Sc2NiPtPd2ZnCd in I212121; MACE-MPA-0 (machine-learned potential); formation energy -0.7 eV/atom
Ni₃CuAl₂ in Cmmm, no. 65; MACE-MPA-0 (machine-learned potential); shear modulus (Hill average) 60.57 GPa; Young's modulus (Hill average) 160.7 GPa; Poisson's ratio (Hill average) 0.327; longitudinal speed of sound in a polycrystal 5.843 km/s; transverse speed of sound in a polycrystal 2.965 km/s; elastic Debye temperature 434.7 K
K₂NaIrH₆ in Fm3̄m, no. 225, titanium-on-iridium substitution (Ti(Ir)), 1 out of 4; DD-PBE0 (remark: doubtful); calculated widest gap near the Fermi level 4.364 eV
CaYAu₂Ga₄ in Amm2, no. 38, titanium-on-calcium substitution (Ti(Ca)), 1 out of 4; PET-OMAD-S (machine-learned potential); substitution energy 1.3 eV
CaWO4 in P2/c, Mg substituting for Ca, 1 in 4; DD-RSH-CAM; calculated widest gap near the Fermi level 6.506 eV; calculated gap between filled and empty levels 6.506 eV
TlCuMnSe₂ in I4̄m2, no. 119, bismuth-on-manganese substitution (Bi(Mn)), 1 out of 5; DFT-PBEsol (remark: not the ground state); net spin moment of the cell 19 μB; largest spin moment on one atom 4.001 μB
Ba4LaO5 in I4; DFT-r2SCAN; lattice constant a 8.617 Å; lattice constant c 5.456 Å; density 6.298 g/cm³; mean distance to the nearest neighbour 2.574 Å; mean distance from La to its 5 nearest neighbours 2.476 Å
In2Se in Cmcm, (001) surface, 15.0 Å film; SOGGA; density of states within about 0.2 eV of the Fermi level 0.218 states/eV per atom